[vdW-DF3-opt1] tetragonal Cu2InAlS4(100) slab (I-42m, #121), d_slab = 13.5 Å: theoretical band gap = 0.6 eV
[PBEsol] LaAuGaAl2, (100) film, about 9 Å thick ({100} on the underlying tetragonal axes), with In for the outermost Al: work function = 4.1 eV
[r2SCAN+D3(BJ)-ATM] NbO (Pm-3m), S substituting for O, 1 in 12: substitution energy = 4.1 eV
[r2SCAN] tetragonal InGaSe2 (P4/mmm, #123): volume = 23 Å³ per atom
[HSE06] orthorhombic Ga3Al2B3P8 (P222, #16), neutral Al_B (site 1 of 3), relative to the pure elements, supercell of 32 atoms (remark: doubtful: it includes the strain energy of another functional's geometry): formation energy = -1.9 eV
[HSE06] monoclinic Ta4NbMo2C7 (Cm, #8), neutral Mo_Ta (site 3 of 4), relative to the pure elements, supercell of 42 atoms (remark: doubtful: it includes the strain energy of another functional's geometry): formation energy = 1.5 eV
[PBEsol] monoclinic RbZnInAs2 (C2/m, #12), Ga_Zn, 1 out of 6 (remark: doubtful): substitution energy = 0.1 eV
[r2SCAN] Sc3TeSe (P21/m), (010) surface, 7.8 Å film: mean distance to the nearest neighbour = 2.809 Å, distance between the film's outermost nuclei = 6.307 Å, shortest distance between two atoms = 2.676 Å
[HSE06] monoclinic Hf2TiMoSi2 (P21/m, #11) (remark: doubtful: it includes the strain energy of another functional's geometry): formation energy = -0.8 eV per atom
[PBEsol] hexagonal Au3Cu3Ga(10-10) slab (P63/m, #176), d_slab = 12.5 Å: density of states within about 0.2 eV of the Fermi level = 0.318 states/eV per atom
[SevenNet-l3i5+D3(BJ) (machine-learned potential)] orthorhombic Ga2AsSb(100) slab (Pmn21, #31), d_slab = 10.4 Å: surface energy = 0.7 J/m²
[PBEsol] tetragonal WPt2Ni(100) slab (I4/mmm, #139), d_slab = 7.6 Å: density of states within about 0.2 eV of the Fermi level = 0.722 states/eV per atom